First-principles data

formula & case & method & closest bonding distance of adsorbate N to surface W [angstrom] \\
\hline
pyridine adsorbed on bare WC(0001), ending in W & coverage 1.14 per nm², intact & vdW-DF2 & 2.13 \\